Calculated properties

Q: What does r2SCAN+rVV10 give for the reaction Si-C + CH3OH → Si-OCH3 + H-C of one molecule with one Si-C bond in hydrogenated amorphous silicon carbonitride (SiCN:H) with 39% H (modelled as Si36N22C28H54) (at one 1.87 Å bond picked as typical, with the attacked Si bonded to 1 N and 3 C, and the leaving C to 2 H and 2 Si at angles of 105°, 113° and 117° to the bond, before the molecule comes) (remark: the glass is a bond-switching model)?
A: The Bader charge on the attacked Si atom is 2.86 e and the atoms-in-molecules (AIM) net charge of the leaving carbon is -1.46 e.

Q: What does r2SCAN+rVV10 give for the reaction Si-C + H2 → Si-H + H-C of one molecule with one Si-C bond in amorphous SiC:H with a hydrogen content of 42 at.% (simulation cell Si₄₀C₄₄H₆₀) (at one 1.94 Å bond picked for a low transition state, with the attacked Si bonded to 3 C and 1 Si, and the leaving C to 1 H and 3 Si at angles of 105°, 111° and 112° to the bond, with the molecule beside it, before it reacts) (remark: the glass is a bond-switching model)?
A: The Bader charge on the attacked Si atom is 2.34 e, the atoms-in-molecules (AIM) net charge of the leaving carbon is -2.01 e, the Bader charge of the molecule-derived attacking H is -0.04 e and the Bader charge q(H) of the transferred atom is 0.01 e.

Q: What does r2SCAN+rVV10 give for the reaction Si-O + CH3OH → Si-OCH3 + H-O of one molecule with one Si-O bond in glassy SiO₂ (reaction product at one 1.64 Å bond chosen for a low-energy saddle point, where the attacked Si had 4 O neighbours and the leaving O had 2 Si, its other bond lying at 128° to this one) (remark: a learned potential made the glass)?
A: The Bader charge on the attacked Si atom is 3.26 e, the atoms-in-molecules (AIM) net charge of the leaving oxygen is -1.47 e, the atoms-in-molecules (AIM) net charge of the molecule's oxygen is -1.40 e and the Bader charge q(H) of the transferred atom is 0.66 e.

Task: estimate the r2SCAN+rVV10 result for the reaction Si-CH3 + H2O → Si-OH + CH4 of one molecule with one Si-CH3 bond in porous OSG (SiCOH) network of composition Si₂₇C₁₈O₄₅H₅₄ with three Si atoms for every two methyl groups (initial state with the molecule next to the bond, one site chosen for a low-lying TS, bond length 1.84 Å, attacked Si neighbors: 3 O + 1 C, leaving C neighbors: 3 H + 1 Si, angles to the bond: 110°, 111°, 111°) (remark: the glass is a bond-switching model).
Answer: Bader charge on the attacked Si atom 3.16 e, atoms-in-molecules (AIM) net charge of the leaving carbon -0.81 e, atoms-in-molecules (AIM) net charge of the molecule's oxygen -1.24 e and Bader charge q(H) of the transferred atom 0.62 e